Compound & System & Theory & Remark & Core-level Zn 2p binding-energy shift (relative to its element's mean in the defect-free film) [eV] \\
\hline
amorphous Ga-Zn-O with Ga:Zn = 2:1 & Zn atom (neighbours O at 1.96, 2.00 and 2.14 Å; H at 1.63 Å; nearest metal Ga at 2.86 Å; 1.63 Å from the defect) at an O vacancy holding one H (charge +1; as H on metal; the missing O was bonded to 2 Ga and 2 Zn; nearest metals Zn at 1.9 Å, Ga at 1.9 Å, Zn at 2.4 Å, Ga at 2.4 Å and Zn at 3.4 Å) & LAK ΔSCF on r2SCAN geometries & not checked against measurements; a learned potential made the glass; without the cell's charged background, about 0.2 eV higher per unit of positive charge & 0.57 \\